Calculated properties

reaction Rh(cod)(Cp)* → Rh(cyclo[CCHCHCHCH])(cod)* + H* on Rh(111) precovered with 3.8 NH per nm², 1.57 nm² cell, cod: 1,5-cyclooctadiene
functional: harmonic transition-state theory on r²SCAN+rVV10//rev-vdW-DF2
remark: the same calculation in rev-vdW-DF2 missed its lab check on clean surfaces' barriers; any barrier to entering the layer is left out; the slab's lower magnetic state isn't used; may be too fast, as any rise to the separated fragments isn't counted
log10 of the reactive uptake coefficient at 300 °C, excluding site blocking by the layer: 0.0

low-density amorphous InGaZnO4 (4.75 g/cm³), Ga atom (bonded to 4 O; 3.58 Å from the defect) at interstitial H (charge +1; as a hydroxyl; nearest metals In at 2.5 Å, In at 2.6 Å, In at 2.7 Å, Zn at 2.9 Å and Ga at 3.2 Å)
functional: r2SCAN meta-GGA
remark: such values missed their lab check; a learned potential made the glass
C_Q(⁷¹Ga): -9.3 MHz
EFG tensor asymmetry: 0.51

zinc-blende GeSi (F-43m), Ca on Ge's site
functional: r²SCAN with HSE06 band edges
remark: a further charge may be stable
maximum stable charge state: 0.00 e
lowest stable charge state: -2 e

the reaction CH2OH* → HCHO* + H* on Si-terminated PtSi(011) (axes b < a < c)
functional: RPBE//rev-vdW-DF2
remark: not checked against measurements
reaction energy for separately adsorbed reactants and products: -0.78 eV

phosphosilicate glass with one P to eight Si (modelled as Si32P4O74), one N2 molecule, at one cell's lowest site, centred 2.73 Å from the nearest atom of the undisturbed glass, closest contact N to O 2.74 Å, at rest
functional: r²SCAN+rVV10
remark: the glass is a bond-switching model
net AIM charge on the molecule: -0.01 e
length of the intramolecular bond (r_intra): 1.111 Å
maximum displacement d_max of any glass atom: 0.14 Å
glass deformation energy E_def: 0.03 eV

CF2⁺ + CH2F + 2e⁻ channel in electron ionization of gas-phase CH2FCF2, parent molecule: 1,1,2-trifluoroethyl radical
functional: CCSD(T)//ωB97X-D3(BJ)
remark: not checked against measurements
thermochemical onset at 0 K: 13.75 eV

SiMe3F adsorbed on hydroxylated monoclinic HfO2(-111), with 2.3 terminal OH and 2.3 bridging OH per nm², coverage 0.76 per nm², intact
functional: RPBE-D3//r²SCAN+rVV10
remark: not checked against measurements; at best metastable, as a reacted form is lower in r2SCAN+rVV10
adsorption energy, negative when adsorption is favourable: -0.81 eV

H-covered Si(110), reaction SiHCl3(g) + H* → SiHCl2* + HCl(g) (exchange with a surface group; the two bonds swap partners) at a surface Si atom, 1.25 nm² cell
functional: HSE06-D3(BJ)//r²SCAN+rVV10
remark: not checked against measurements
barrier height referenced to the adsorbed state: 2.43 eV
transition state energy with respect to the isolated reactants: 2.05 eV
reverse barrier from the adsorbed products: 1.74 eV
energetic span δE, max(E_j − E_i) with state j after state i, desorption included: 2.43 eV

single aluminum atom adsorbed on the Al-terminated (001) facet of Al3Hf in the D022 phase, top atoms shifted to the lowest form found in the cut's own cell
functional: r2SCAN meta-GGA
remark: this method missed its lab check on pure metals' adatoms
migration energy: 0.80 eV
total activation energy of diffusion (E_form + E_mig), stoichiometric crystal at 300 °C: 1.12 eV
migration barrier counted from the lowest metastable state on its path: 0.58 eV

CsCl-type CuSc, (001) top surface, current along [100], single crystal with fully diffuse surfaces
functional: r²SCAN + a Boltzmann size-effect model
remark: not checked against measurements; its bulk resistivity comes from a calculation that missed its lab check
ρ_film (5 nm, 295 K): 27.7 μΩ cm
ρ_film (10 nm, 295 K): 25.2 μΩ cm
ρ_film (20 nm, 295 K): 23.8 μΩ cm

am-Al2O3 with 7.2 F per nm² of surface, reaction Al(OCH3)* + F* + Si(CH3)3(OCH3)(g) → Al(OCH3)2* + SiF(CH3)3(g) at a top Al atom (originally bonded to 2 O and 2 F), 1.11 nm² cell
functional: ωB97M-V//r²SCAN+rVV10
remark: not checked against measurements; one patch of a glass that a learned potential made; the surface is metastable, as it has a lower form
reaction energy for uptake of the ligand: 0.00 eV

clean NiSi(010) (Pnma setting, b the shortest axis), reacted AlEt3 (split into C4H10Al (on Ni) and C2H5 (on Si)), coverage 0.89 per nm²
functional: r²SCAN on r²SCAN+rVV10 geometries
remark: the thin slab distorts; the surface is metastable, as it has a lower form; other products may be lower
electron work function (EWF) with adsorbate: 4.16 eV